First-principles data

r²SCAN, of the electrons alone predicts that MoSI in F$\bar{4}$3m has an optical index n of 2.915 and a birefringence Δn of 0.000.
HSE06 gives BiSbCl2 in C2/m a calculated direct gap E$_{g}$^dir of 0.89 eV.
r2SCAN gives Li2MgZnSb2 in Pmc21 a conduction-band effective mass of 0.25 m₀.
r²SCAN+rVV10 predicts that KIr2Sb2 in I4/mmm has a magnetization M of 0.00 μB/atom.
r²SCAN+rVV10 gives In$_{2}$Te$_{5}$(I) a formation energy of -0.31 eV per atom. As measured, In2Te5 (phase not stated) has a formation enthalpy of -175.3 kJ/mol (298.15 K).
HSE06 gives PrO$_{4}$N in Pcca (remark: 4f levels left out) a calculated direct gap E$_{g}$^dir of 4.48 eV.
PBEsol predicts that In$_{2}$Pd$_{2}$Ba in P4/nmm (wavelength: 532, thickness: 10) has a chroma √(a*² + b*²) of 20, a solar absorptance α$_{s}$ (flat surface) of 34 %, a visible light transmittance of a film 10 nm thick of 45 %, a width of the photon-energy interval showing hyperbolic behaviour of 0.00 eV and a difference in %R between polarizations (λ = 532 nm) of 7 points.
phonons alone in PBEsol, at 300 K predicts that Be$_{2}$Cu$_{2}$Co in I4/mmm has an electron mean free path λ (300 K) of 22.7 nm.